{"compound": "LaAu2Zn2", "space_group": "I4/mmm, No. 139", "system": "[001] axis strained uniaxially by +1.5%", "method": "HSE06", "DOS within ~0.2 eV of E_F [states/eV per atom]": 0.487}
{"compound": "TaTiMo2", "space_group": "Cmmm, No. 65", "system": "at the lattice parameters of TaWMo2", "method": "optPBE-vdW", "DOS within ~0.2 eV of E_F [states/eV per atom]": 1.177, "avg. Fermi velocity v_F [10⁵ m/s]": 3.882}